First-principles data

Task: estimate the GGA-PBEsol result for topaz-type Al2GeO4F2.
Answer: calculated minimum vertical band gap 4.232 eV